formula, space group, theory, calculated E_gap [eV]
Lu2TeI2, R-3m, r2SCAN+rVV10, 0.0